Computed values

LAK on r2SCAN geometries predicts that an O atom (bonded to 1 In, 1 Ga and 2 Zn at 1.91 to 2.26 Å) in amorphous InGaZnO4 (defect-free, quenched sample 2) (remark: such values missed their lab check; a learned potential made the glass) has a quadrupole coupling C_Q of ¹⁷O of -2.28 MHz.

LAK on r2SCAN geometries predicts that an O atom (bonded to 1 In and 2 Ga at 1.85 to 2.05 Å) in amorphous In-Ga oxide (In:Ga = 1:1) (defect-free, quenched sample 1) (remark: such values missed their lab check; a learned potential made the glass) has a quadrupole coupling C_Q of ¹⁷O of 5.41 MHz.

LAK on r2SCAN geometries predicts that an O atom (bonded to 2 In, 1 Ga and 1 Zn at 1.85 to 2.32 Å) in amorphous In-Ga-Zn oxide (In:Ga:Zn = 1:3:6) (defect-free, quenched sample 1) (remark: such values missed their lab check; a learned potential made the glass) has a quadrupole coupling C_Q of ¹⁷O of 2.10 MHz.

DFT-r2SCAN gives an O atom (neighbours Zn at 2.04 Å (which has 4 O), In at 2.09 Å (5 O), Ga at 2.11 Å (5 O), In at 2.16 Å (6 O); 2.79 Å from the defect) at interstitial H (charge -1; as H on metal; nearest metals In at 1.9 Å, In at 2.1 Å, In at 2.9 Å, In at 3.0 Å and Zn at 3.4 Å) in amorphous 4:1:1 indium-gallium-zinc oxide (remark: such values missed their lab check; a learned potential made the glass; usually not the lowest form at this charge) a quadrupole coupling C_Q of ¹⁷O of -1.83 MHz and a field-gradient asymmetry η of 0.62.

LAK on r2SCAN geometries predicts that an O atom (bonded to 1 In, 1 Ga and 1 Zn at 1.88 to 2.15 Å) in amorphous 1:1:2 indium-gallium-zinc oxide (no defects, quench #3) (remark: such values missed their lab check; a learned potential made the glass) has a quadrupole coupling C_Q of ¹⁷O of 3.66 MHz.

LAK on r2SCAN geometries predicts that an O atom (bonded to 3 In and 1 Ga; 3.72 Å from the defect) at interstitial H (charge -1; as a hydroxyl; nearest metals In at 2.6 Å, Ga at 2.6 Å, Ga at 2.8 Å, In at 2.8 Å and In at 3.1 Å) in amorphous In-Ga-Zn oxide (In:Ga:Zn = 10:1:1) (remark: such values missed their lab check; a learned potential made the glass; it may ionize in a larger cell; metals trap two of the electrons, and in HSE06 such forms are almost never as stable as charge +1; includes a lasting rearrangement of the glass) has a quadrupole coupling C_Q of ¹⁷O of 2.13 MHz.

DFT-r2SCAN gives an O atom (bonded to 1 Ga and 2 Zn; 3.32 Å from the defect) at an O vacancy holding one H (charge -1; as H on metal; the missing O was bonded to 4 Zn; nearest metals Zn at 1.6 Å, Zn at 1.8 Å, Zn at 1.9 Å, Zn at 2.1 Å and Zn at 2.9 Å) in amorphous ternary oxide containing gallium and zinc in a mole ratio of 1 to 2 (remark: such values missed their lab check; a learned potential made the glass; it may ionize in a larger cell; metals trap two of the electrons, and in HSE06 such forms are almost never as stable as charge +1) a quadrupole coupling C_Q of ¹⁷O of 5.47 MHz and a field-gradient asymmetry η of 0.77.

LAK on r2SCAN geometries gives an O atom (bonded to 1 In and 2 Zn; 3.57 Å from the defect) at interstitial H (charge -1; as H on metal; nearest metals Ga at 1.6 Å, Zn at 2.6 Å, Zn at 2.9 Å, Zn at 3.0 Å and Zn at 3.0 Å) in amorphous In-Ga-Zn oxide (In:Ga:Zn = 1:1:4) (remark: such values missed their lab check; a learned potential made the glass; usually not the lowest form at this charge) a quadrupole coupling C_Q of ¹⁷O of -2.97 MHz.

HSE06 on r2SCAN geometries gives an O atom (bonded to 1 In, 1 Ga and 1 Zn; 3.64 Å from the defect) at interstitial H (charge +1; as a hydroxyl; nearest metals Ga at 2.4 Å, Ga at 2.6 Å, In at 2.6 Å, Ga at 2.8 Å and Ga at 2.9 Å) in amorphous 1:4:1 indium-gallium-zinc oxide (remark: such values missed their lab check; a learned potential made the glass; includes a lasting rearrangement of the glass) a quadrupole coupling C_Q of ¹⁷O of 3.90 MHz.

HSE06 on r2SCAN geometries predicts that an O atom (bonded to 1 In and 3 Zn; 3.94 Å from the defect) at interstitial H (charge +1; as a hydroxyl; nearest metals Zn at 2.3 Å, In at 2.3 Å, Zn at 2.4 Å, Ga at 2.7 Å and Zn at 3.0 Å) in amorphous 2:1:3 indium-gallium-zinc oxide (remark: such values missed their lab check; a learned potential made the glass) has a quadrupole coupling C_Q of ¹⁷O of -3.10 MHz.

HSE06 on r2SCAN geometries predicts that an O atom (bonded to 2 In and 1 Ga at 1.81 to 2.20 Å) in amorphous 2:2:1 indium-gallium-zinc oxide (no defects, quench #8) (remark: such values missed their lab check; a learned potential made the glass) has a quadrupole coupling C_Q of ¹⁷O of 6.63 MHz.

LAK on r2SCAN geometries gives an O atom (bonded to 2 In and 1 Ga; to 2 In, 1 Ga and 1 Zn without the defect; 3.19 Å from the defect) at an O vacancy holding one H (charge +1; as H on metal; the missing O was bonded to 1 In, 1 Ga and 1 Zn; nearest metals Zn at 1.7 Å, In at 2.1 Å, Ga at 2.5 Å, Ga at 3.0 Å and Zn at 3.6 Å) in amorphous In-Ga-Zn oxide (In:Ga:Zn = 2:1:1) (remark: such values missed their lab check; a learned potential made the glass; includes a lasting rearrangement of the glass) a quadrupole coupling C_Q of ¹⁷O of 5.60 MHz.

DFT-r2SCAN gives an O atom (bonded to 1 In, 1 Ga and 1 Zn; 2.21 Å from the defect) at an O vacancy holding one H (charge +1; as H on metal; the missing O was bonded to 2 Ga and 1 Zn; nearest metals Ga at 1.8 Å, Zn at 2.1 Å, Ga at 2.3 Å, Zn at 2.9 Å and In at 3.2 Å) in amorphous 2:1:2 indium-gallium-zinc oxide (remark: such values missed their lab check; a learned potential made the glass) a quadrupole coupling C_Q of ¹⁷O of 4.67 MHz and a field-gradient asymmetry η of 0.86.

LAK on r2SCAN geometries gives an O atom (bonded to 2 Ga and 1 Zn; 2.21 Å from the defect) at interstitial H (charge -1; as a hydroxyl; nearest metals Ga at 2.4 Å, Zn at 2.6 Å, In at 3.0 Å, Ga at 3.1 Å and Zn at 3.3 Å) in amorphous 1:3:2 indium-gallium-zinc oxide (remark: such values missed their lab check; a learned potential made the glass; metals trap two of the electrons, and in HSE06 such forms are almost never as stable as charge +1; includes a lasting rearrangement of the glass) a quadrupole coupling C_Q of ¹⁷O of 4.97 MHz.

LAK on r2SCAN geometries predicts that an O atom (bonded to 1 In, 1 Ga and 1 Zn; 3.65 Å from the defect) at interstitial H (charge -1; as a hydroxyl; nearest metals Zn at 2.3 Å, Ga at 2.4 Å, Zn at 2.7 Å, In at 2.8 Å and Ga at 2.8 Å) in amorphous 3:1:2 indium-gallium-zinc oxide (remark: such values missed their lab check; a learned potential made the glass; it may ionize in a larger cell; metals trap two of the electrons, and in HSE06 such forms are almost never as stable as charge +1; includes a lasting rearrangement of the glass; the sign means little, as η is near 1) has a quadrupole coupling C_Q of ¹⁷O of -3.29 MHz.

LAK on r2SCAN geometries predicts that an O atom (bonded to 3 In at 2.14 to 2.27 Å) in amorphous In2O3 (defect-free, quenched sample 2) (remark: such values missed their lab check; a learned potential made the glass; the sign means little, as η is near 1) has a quadrupole coupling C_Q of ¹⁷O of -3.48 MHz.

HSE06 on r2SCAN geometries gives an O atom (neighbours Ga at 1.84 Å (which has 3 O), Zn at 1.90 Å (4 O), In at 2.14 Å (5 O); 2.23 Å from the defect) at an O vacancy holding two H (charge 0; as two H on metals; the missing O was bonded to 2 In and 2 Ga; nearest metals Ga at 1.7 Å, Ga at 2.2 Å, In at 2.4 Å, In at 2.4 Å and Zn at 3.6 Å) in amorphous 4:2:3 indium-gallium-zinc oxide (remark: such values missed their lab check; a learned potential made the glass) a quadrupole coupling C_Q of ¹⁷O of 5.65 MHz and a field-gradient asymmetry η of 0.14.

LAK on r2SCAN geometries predicts that an O atom (bonded to 1 In and 3 Zn; 3.31 Å from the defect) at an O vacancy holding one H (charge +1; as H on metal; the missing O was bonded to 1 In and 4 Zn; nearest metals Zn at 1.8 Å, Zn at 2.2 Å, In at 2.2 Å, Zn at 2.6 Å and Zn at 2.7 Å) in amorphous In-Zn oxide (In:Zn = 1:5) (remark: such values missed their lab check; a learned potential made the glass; the sign means little, as η is near 1) has a quadrupole coupling C_Q of ¹⁷O of -1.78 MHz.

LAK on r2SCAN geometries gives an O atom (bonded to 1 In, 1 Ga and 2 Zn; 3.89 Å from the defect) at an O vacancy (charge +2; the missing O was bonded to 1 In, 1 Ga and 1 Zn; nearest metals Zn at 2.1 Å, Ga at 2.7 Å, In at 2.9 Å, Zn at 3.4 Å and Ga at 3.5 Å) in amorphous In-Ga-Zn oxide (In:Ga:Zn = 1:2:1) (remark: such values missed their lab check; a learned potential made the glass; includes a lasting rearrangement of the glass) a quadrupole coupling C_Q of ¹⁷O of 2.85 MHz.

HSE06 on r2SCAN geometries predicts that an O atom (bonded to 2 In, 1 Ga and 1 Zn at 1.88 to 2.37 Å) in amorphous 3:1:1 indium-gallium-zinc oxide (no defects, quench #3) (remark: such values missed their lab check; a learned potential made the glass) has a quadrupole coupling C_Q of ¹⁷O of -2.14 MHz.

HSE06 on r2SCAN geometries predicts that an O atom (bonded to 3 Ga at 1.83 to 2.01 Å) in amorphous ternary oxide containing indium and gallium in a mole ratio of 1 to 2 (no defects, quench #2) (remark: such values missed their lab check; a learned potential made the glass) has a quadrupole coupling C_Q of ¹⁷O of 5.20 MHz.

LAK on r2SCAN geometries gives an O atom (bonded to 4 Ga at 1.91 to 2.13 Å) in amorphous ternary oxide containing gallium and zinc in a mole ratio of 5 to 1 (no defects, quench #1) (remark: such values missed their lab check; a learned potential made the glass) a quadrupole coupling C_Q of ¹⁷O of 1.41 MHz.

HSE06 on r2SCAN geometries predicts that an O atom (bonded to 3 Ga; 3.90 Å from the defect) at an O vacancy holding one H (charge +1; as H on metal; the missing O was bonded to 3 Ga; nearest metals Ga at 1.8 Å, Ga at 2.0 Å, Ga at 2.3 Å, Ga at 3.1 Å and Ga at 3.2 Å) in amorphous Ga2O3 (remark: such values missed their lab check; a learned potential made the glass) has a quadrupole coupling C_Q of ¹⁷O of 4.64 MHz.

HSE06 on r2SCAN geometries gives an O atom (bonded to 1 In, 1 Ga and 2 Zn; 3.08 Å from the defect) at interstitial H (charge -1; as H on metal; nearest metals Zn at 1.7 Å, Ga at 1.7 Å, Zn at 2.8 Å, Zn at 2.9 Å and Ga at 3.1 Å) in amorphous 5:1:3 indium-gallium-zinc oxide (remark: such values missed their lab check; a learned potential made the glass; usually not the lowest form at this charge; includes a lasting rearrangement of the glass) a quadrupole coupling C_Q of ¹⁷O of 2.32 MHz.

r2SCAN with semicore states predicts that an O atom (bonded to 3 Ga at 1.85 to 2.03 Å) in amorphous ternary oxide containing indium and gallium in a mole ratio of 1 to 5 (no defects, quench #2) (remark: such values missed their lab check; a learned potential made the glass) has a quadrupole coupling C_Q of ¹⁷O of 5.63 MHz.

DFT-r2SCAN gives an O atom (bonded to 3 In; 3.55 Å from the defect) at an O vacancy holding two H (charge +2; as one H on metal and a hydroxyl; the missing O was bonded to 4 In; nearest metals In at 2.0 Å, In at 2.1 Å, In at 2.4 Å, In at 2.6 Å and In at 3.5 Å) in amorphous In-Zn oxide (In:Zn = 1:1) (remark: such values missed their lab check; a learned potential made the glass) a quadrupole coupling C_Q of ¹⁷O of 4.99 MHz and a field-gradient asymmetry η of 0.21.

HSE06 on r2SCAN geometries predicts that an O atom (bonded to 1 In and 4 Zn at 2.04 to 2.45 Å) in amorphous ternary oxide containing indium and zinc in a mole ratio of 1 to 3 (no defects, quench #2) (remark: such values missed their lab check; a learned potential made the glass) has a quadrupole coupling C_Q of ¹⁷O of -3.24 MHz.

DFT-r2SCAN gives an O atom (bonded to 3 Ga; 3.50 Å from the defect) at interstitial H (charge +1; as a hydroxyl; nearest metals Ga at 2.4 Å, Zn at 2.5 Å, Ga at 2.7 Å, Ga at 2.8 Å and Zn at 2.8 Å) in amorphous ternary oxide containing gallium and zinc in a mole ratio of 2 to 1 (remark: such values missed their lab check; a learned potential made the glass) a quadrupole coupling C_Q of ¹⁷O of 5.44 MHz and a field-gradient asymmetry η of 0.60.

DFT-r2SCAN predicts that an O atom (bonded to 2 Ga and 1 Zn; 2.13 Å from the defect) at an O vacancy holding two H (charge +2; as one H on metal and a hydroxyl; the missing O was bonded to 2 Ga and 2 Zn; nearest metals Ga at 1.8 Å, Zn at 2.6 Å, Zn at 2.9 Å, Ga at 3.0 Å and Zn at 3.1 Å) in amorphous Ga-Zn oxide (Ga:Zn = 1:1) (remark: such values missed their lab check; a learned potential made the glass) has a quadrupole coupling C_Q of ¹⁷O of 4.08 MHz and a field-gradient asymmetry η of 0.27.